First-principles data

- Sr₂CrRuO₆ (R-3), double counting: following, kelvin: 600: PBEsol+DMFT at 600 K magnetic-ion contribution to the states at the poorer edge of that gap 41 %
- Na₂Tl₃MnO₄ (P1), double counting: following, kelvin: 600: PBEsol+DMFT at 600 K magnetic-ion contribution to the states at the poorer edge of that gap 30 %